We ran r²SCAN+rVV10 on a free-standing Hf0.5Zr0.5O2 slab (parent phase: monoclinic P21/c, orientation: (001), cation layers: 6) (planes alternating Hf and Zr, 2×1 in-plane supercell, unpassivated, 2 Y substituting Hf plus 1 O vacancy per 53 Å² surface cell, dopants in the top cation layer at the lower-vacuum-level face of the undoped film) (remark: not checked against measurements) and found that its dopant formation energy with bixbyite Y2O3 as source and monoclinic HfO2 as sink is -0.226 eV per Y and its vacuum-level offset relative to its undoped value (high-E_vac face minus low-E_vac face, labelled prior to doping) is 0.70 eV. We ran r²SCAN on r²SCAN+rVV10 geometries on a freestanding anatase (I41/amd) TiO2 (101) slab with 6 cation layers (1 Y_Ti and 1 H_i in a bare 2×1 cell of 39 Å², dopants in the innermost layers) (remark: not checked against measurements) and found that its solution energy (taking up bixbyite Y2O3 and H2O and giving off rutile TiO2) is 0.648 eV per Y and its doping-induced change in vacuum-level offset (absolute value) is 0.14 eV. We ran one-shot HSE06 on r²SCAN+rVV10 orbitals and geometries on a free-standing HfO2 slab (parent phase: monoclinic P21/c, orientation: (-111), cation layers: 6) (2 Y_Hf and 1 V_O in a bare 2×1 cell of 87 Å², dopants in the first subsurface cation layer) (remark: not checked against measurements; includes a move of the O vacancy to the surface) and found that its dopant formation energy with bixbyite Y2O3 as source and monoclinic HfO2 as sink is 0.531 eV per Y. When a freestanding ZrO2 membrane with (101) faces and 6 cation layers, derived from the tetragonal P42/nmc polymorph (hkl with respect to a = 3.6 Å, b = 3.6 Å, c = 5.2 Å, bare surfaces, 1 Y on Zr sites and 1 interstitial H per 45 Å² supercell, dopants in the first cation layer) is calculated with r²SCAN+rVV10 (remark: not checked against measurements), the Y incorporation energy (sources: bixbyite Y2O3 and H2O, sink: monoclinic ZrO2) is -1.860 eV per Y and the doping-induced change in the vacuum level difference (dopant-side surface minus opposite surface) is -1.27 eV.